Calculated properties

Crystal  Space group  Theory  Remark  Energy of mixing from Mg2LaPt2 and Ca2LaPt2 in the I4/mmm structure [meV/atom]
CaMgLaPt2  F222  revTPSS  doubtful: it includes the strain energy of another functional's geometry  10.25
Ca3MgLa2Pt4  C222, no. 21  revTPSS  doubtful: it includes the strain energy of another functional's geometry  5.850